SiO₂(101) (α-cristobalite, single SiOH: 4.9 nm⁻²), B atom (bonded to 3 Br, and to O of the surface) of intact adsorbed BBr3, adsorbed at an areal density of 0.61/nm² by r2SCAN ΔSCF on r2SCAN+rVV10 geometries (remark: not checked against measurements) => core-level B 1s binding-energy shift (relative to B bonded to 3 Br in gaseous BBr3) -0.83 eV, initial-state part of the B 1s shift (relative to B bonded to 3 Br in gaseous BBr3) -0.19 eV, final-state (screening) part of the B 1s shift (relative to B bonded to 3 Br in gaseous BBr3) -0.64 eV
anatase TiO₂ co-doped with 1 Ga on Ti and 1 Cl on O sites per 16 formula units, lowest-energy configuration found, zero stress, space group P1, axes of the ideal anatase cell with a ≤ b by LDA (remark: not checked against measurements; the cell is polar, so this may be a frozen ferroelectric's response; includes local shifts around the defects) => ionic polarization from formal charges 3.8 μC/cm²
non-crystalline In–Ga–Zn oxide with [In]:[Ga]:[Zn] = 1:1:4, Zn atom (bonded to 4 O; 3.30 Å from the defect) at an O vacancy holding one H (charge -1; as H on metal; the missing O was bonded to 4 Zn; nearest metals Zn at 1.1 Å, Zn at 1.6 Å, Zn at 2.2 Å, Zn at 3.2 Å and Zn at 3.3 Å) by r2SCAN (remark: not checked against measurements; a learned potential made the glass; metals trap two of the electrons, and in HSE06 such forms are almost never as stable as charge +1; includes a lasting rearrangement of the glass; without the cell's charged background, about 0.2 eV higher per unit of positive charge; with the core hole its sign may differ) => initial-state Zn 1s binding-energy shift (relative to its element's mean in the defect-free film) -0.26 eV, initial-state Zn 1s binding-energy shift (relative to the same atom without the defect) 0.04 eV
single Mo adatom on free-standing pristine monolayer 1H-WSe₂ under 6% biaxial tensile strain, where the adatom comes to rest by r2SCAN+rVV10 => Bader charge of Mo 0.74 e, shortest Mo-Se distance 2.58 Å, shortest Mo-W distance 2.92 Å
Ti–Fe pair (neutral atoms, isolated), lowest state found, referenced to the free atoms by scalar-relativistic r2SCAN (remark: not checked against measurements) => interaction energy (0.5 Å apart) 1045.9 eV, interaction energy (0.6 Å apart) 528.8 eV, interaction energy (0.7 Å apart) 277.0 eV
reaction Pt(CH2CHCH2)2(g) + SiH2I2(g) → PtSi(s) + 2 CH3CHCH2(g) + I2(g) by rev-vdW-DF2 (remark: this method missed its lab check, putting depositions too far uphill) => electronic reaction energy -2.08 eV, reaction free energy with each gas at 1 bar (200 °C) -2.72 eV, reaction free energy with each gas at 1 bar (300 °C) -2.87 eV, reaction free energy with each gas at 1 bar (400 °C) -3.03 eV
a-Si₃N₄ slab terminated by NH₂ (4.3 nm⁻²) and NH (4.3 nm⁻²), reaction RuO4 → RuO4* (in which the surface's Si-N bond parts) at a full inhibitor layer of acetic acid (bound by AcOH + NH2* → C2H3O2* + NH3; 4.3 per nm²), 1.16 nm² supercell, gas pressure 10 Pa by transition-state theory on optB88-vdW//r2SCAN+rVV10 (remark: not checked against measurements; from a constrained structure, not a true saddle; its edge-sharing tetrahedra may be unusually reactive; its electronic state is in doubt; one patch of a glass that a learned potential made; the slab has a lower form; with estimated vibrations) => log10 of the rate constant of the reaction from the adsorbed state in s⁻¹ (250 °C) -29.4
the reaction WOBr* → WBr* + O* on W(110) by rev-vdW-DF2 (remark: further bonds break past the saddle) => W-O distance in the transition state (breaking bond) 2.73 Å, magnitude of the transition state's imaginary frequency (rigid slab) 34 cm-1, net Bader charge on the adsorbate in the transition state -1.43 e, zero-point correction to the forward barrier -0.02 eV
low-density amorphous InGaZnO₄ (5.24 g/cm³), O atom (bonded to 2 Ga and 1 Zn; 2.93 Å from the defect) at interstitial H (charge -1; as H on metal; nearest metals Ga at 1.6 Å, Zn at 3.1 Å, Zn at 3.2 Å, Ga at 3.2 Å and Zn at 3.3 Å) by LAK on r2SCAN geometries (remark: such values missed their lab check; a learned potential made the glass; usually not the lowest form at this charge) => quadrupole coupling C_Q of ¹⁷O 3.73 MHz
reaction of adsorbed MoO₂Br₂ with adsorbed B to give adsorbed MoO₂Br and adsorbed BBr on Mo(110) pre-covered with 23.2 B atoms per nm², 1.12 nm² of surface per periodic cell by r2SCAN+rVV10//rev-vdW-DF2 (remark: the same calculation in rev-vdW-DF2 missed its lab check on clean surfaces' barriers; only an estimate, as no saddle converged) => activation barrier from the separately adsorbed reactants 0.21 eV
gaseous YCp2(OEt) by PBE0-D3(BJ) => dipole moment 0.02 D, HOMO energy -6.20 eV, theoretical HOMO-LUMO gap 5.00 eV, zero-point energy 621.8 kJ/mol, standard entropy at 298 K 523 J/(mol K), harmonic wavenumber of the strongest infrared band 1210 cm-1
H-terminated 4H-SiC(0001) (one H per surface Si atom), etch step (*C)3SiH + I(g) → (*C)3Si• + HI(g) (I• taking H), computational cell spanning 0.98 nm² in the surface plane by HSE06-D3(BJ)//r2SCAN+rVV10 (remark: this method missed its lab check on barriers; no saddle was found; on the hexagonally stacked one of this polytype's two terraces; semilocal DFT tends to lower or remove radicals' barriers) => activation barrier (from the adsorbed state) 1.06 eV